{"formula": "Cl3 K1 Na1 Rb1", "sg": "P21/m, No. 11", "xc": "r²SCAN+rVV10", "E_f [eV per atom]": -2.21}
{"formula": "Cl6 K2 Mg1 Sn1", "sg": "P21/c, No. 14", "xc": "r²SCAN+rVV10", "E_f [eV per atom]": -1.95}
{"formula": "La1 Sc1", "sg": "Cmcm, No. 63", "xc": "r²SCAN", "E_f [eV per atom]": 0.07}
{"formula": "La1 Ni4 Zn2", "sg": "I4/mmm, No. 139", "xc": "r²SCAN", "E_f [eV per atom]": -0.21}
{"formula": "Ca4In2Al", "sg": "R-3m", "xc": "r²SCAN", "E_f [eV per atom]": -0.37}
{"formula": "Co1 Ge4 Pd1", "sg": "R-3m, No. 166", "xc": "r²SCAN", "E_f [eV per atom]": -0.07}
{"formula": "Fe1 Ga5 Rh4", "sg": "P4/mmm, No. 123", "xc": "r²SCAN", "E_f [eV per atom]": -0.58}
{"formula": "SrRh6Sn6", "sg": "Immm", "xc": "r²SCAN", "E_f [eV per atom]": -0.52}
{"formula": "Au2 Cr1 Pd8", "sg": "C2/m, No. 12", "xc": "r²SCAN", "E_f [eV per atom]": -0.10}
{"formula": "Hf1 Zr3", "sg": "Imm2, No. 44", "xc": "r²SCAN", "E_f [eV per atom]": 0.01}
{"formula": "Ba1 Bi4 In1", "sg": "F-43m, No. 216", "xc": "r²SCAN+rVV10", "E_f [eV per atom]": -0.30}
{"formula": "C1 Na2 Ni1 O7 P1", "sg": "P1, No. 1", "xc": "r²SCAN+U", "E_f [eV per atom]": -1.92}
{"formula": "Mo4 Nb5 Pt1", "sg": "P4/mmm, No. 123", "xc": "r²SCAN", "E_f [eV per atom]": -0.21}
{"formula": "Na1 O2 Pu1", "sg": "C2/c, No. 15", "xc": "r²SCAN", "E_f [eV per atom]": -2.73}
{"formula": "Fe1 Mg1 O3", "sg": "Pnma, No. 62", "xc": "r²SCAN+U", "E_f [eV per atom]": -1.96}
{"formula": "Al18 Mg3 Mo2", "sg": "Fd-3m, No. 227", "xc": "r²SCAN", "E_f [eV per atom]": -0.16}
{"formula": "Au1 C2 S1 Y4", "sg": "P-6m2, No. 187", "xc": "r²SCAN", "E_f [eV per atom]": -1.07}
{"formula": "C8H10O4", "sg": "P-1", "xc": "r²SCAN+rVV10", "E_f [eV per atom]": -0.37}
{"formula": "Li2CdUS4", "sg": "P2/m", "xc": "r²SCAN", "E_f [eV per atom]": -1.44}
{"formula": "T2-phase Nb5GeB2", "xc": "r²SCAN", "E_f [eV per atom]": -0.67}
{"formula": "In1 Ru2 Zr3", "sg": "P4/mmm, No. 123", "xc": "r²SCAN", "E_f [eV per atom]": -0.57}
{"formula": "Cs3 Ho2 S6 Sm1", "sg": "C2/m, No. 12", "xc": "r²SCAN+rVV10", "E_f [eV per atom]": -2.17}
{"formula": "S3 Se1 Te4 Y8", "sg": "R-3m, No. 166", "xc": "r²SCAN+rVV10", "E_f [eV per atom]": -1.91}
{"formula": "Rh3SnTe5", "sg": "P2/m", "xc": "r²SCAN", "E_f [eV per atom]": -0.48}